First-principles data

compound & symmetry & case & lab value & theory & remark & result \\
\hline
AuAsO₄ & C2/c & - & - & N12 & doubtful: it relaxed to a cell whose proportions differ from the given one's by over 8% & volume per atom 16.3 Å^3/atom \\
Hf₆MnSn₂ & P6̄2m & Ga_Sn center, 1/6 substitution & - & PET-OMAD-S (machine-learned potential) & - & substitution energy E_sub 0.12 eV \\
PdBiTe & P2₁3 & (001) face, t_film = 10.0 Å & - & DFT-r2SCAN & - & electron work function 4.42 eV \\
Mn₃Sn & P6₃/mmc & - & - & PET-OMat-S (machine-learned potential) & - & volume per atom 13.1 Å^3/atom \\
Ba₂Ag₃GaAl₄ & C222 & Sr_Ba center, 1/6 substitution & - & DFT-PBEsol & - & D(E) averaged from about 0.4 eV below to about 0.4 eV above EF 0.547 states/eV per atom \\
BaTaRhO6 & P312 & (11-20) surface, 10.5 Å film & - & DFT-PBEsol & doubtful & surface energy per unit area 0.62 J/m² \\
B2 TiRu & Pm-3m & La substituting for Ti, 12.5% La & - & r2SCAN+SOC & - & D(E) averaged from about 0.4 eV below to about 0.4 eV above EF 0.377 states/eV per atom \\
AgCl & R3m & (11-20) surface, 4.2 Å film & AgCl (Fm-3m): ionisation energy = 7.55 eV (UPS) & rev-vdW-DF2 & - & ionization potential (IP) 6.32 eV \\
ordered Ge₀.₅Sn₀.₅Se₀.₁₂₅S₀.₁₂₅Te₀.₇₅ & I4mm & - & - & DFT-PBEsol & - & volume per atom 27.2 Å^3/atom \\
MnSbS₂Cl & Pnma & (010) face, t_film = 5.7 Å & - & DFT-PBEsol & not the ground state & maximum local spin moment 4.143 μB \\
Ti5RuFe4 & P4/mmm & - & - & DFT-PBEsol & - & D(E) averaged from about 0.4 eV below to about 0.4 eV above EF 0.475 states/eV per atom \\
La₉Ga₄ & I4/m & - & - & DFT-PBEsol & - & E_form -0.39 eV atom⁻¹ \\
Cd2Zn4S2Te3Se & Cm & - & - & PET-MAD-S 1.6 (machine-learned potential) & - & transverse acoustic velocity vT in polycrystalline form 2.071 km/s; ΘD (elastic) 231.5 K \\
Cs₂AuBi & Cmcm & v_Bi⁰ center, 32-site supercell & - & DFT-HSE06 & doubtful & total spin moment per cell 1 μB \\
LaSeF & P63/mmc & (11-20) surface, 4.2 Å film & - & DFT-r2SCAN & - & EA 3.85 eV \\
HfAuIn & I4/mmm & v_In⁰ center, 30-atom host supercell, chemical potentials taken from the elemental phases & - & SG4 & doubtful: it includes the strain energy of another functional's geometry & defect formation enthalpy ΔHf 1.61 eV \\
K₂MnCl₄Br₂ & I4/mmm & (101) face, t_film = 22.6 Å & - & HISS & doubtful: it includes the strain energy of another functional's geometry & surface energy per unit area 0.06 J/m² \\
Ta₅AlSi₂ & I4/mcm & v_Ta⁰ center (11-fold site), 32-site supercell & - & DFT-HSE06 & - & D(E) averaged from about 0.4 eV below to about 0.4 eV above EF 0.293 states/eV per atom \\
Fe3Ge & Pm-3m & Co substituting for Fe, 1 in 24 & - & PET-OMat-S (machine-learned potential) & - & substitution energy E_sub 0.09 eV \\
La3CoGaS7 & P63 & neutral Cu interstitial, 24-atom cell, from the pure elements & - & DFT-r2SCAN & - & defect formation enthalpy ΔHf 0.33 eV \\
LaNi₂Si₂ & P4/nmm & (100) face, t_film = 8.1 Å & - & r2SCAN+rVV10 & - & electron work function 3.86 eV \\
Ca₂PtPd & Fm3̄m & (110) face, t_film = 9.7 Å & - & optB88-vdW & - & surface energy per unit area 0.99 J/m² \\
B1 GaN & - & Ru_Ga center, 1/16 substitution & - & r2SCAN+D3(BJ)-ATM & - & total spin moment per cell 1 μB; maximum local spin moment 0.654 μB \\
Heusler YAu2In & Fm-3m & (110) surface, 9.7 Å film & - & v2-sregTM & - & electron work function 3.95 eV \\